Computed values

The recoil ejection of HCl from the surface of bare low-quartz SiO2(0001), reconstructed with surface siloxane bridges, plus 7.0 added HCl per nm² (0 K, 1.44 nm² cell, kick of HCl as one unit along the outward surface normal, not covalently bound, Cl outermost) was studied in r2SCAN molecular dynamics (remark: not checked against measurements; it's so stretched that it may come apart), where its outward kinetic energy left to the ClH(ClH)2 once it has escaped (estimated after a recoil of 0.3467 eV) equals 0.07 eV and its outward kinetic energy left to the ClH(ClH)2 once it has escaped (estimated after a recoil of 0.4042 eV) equals 0.09 eV.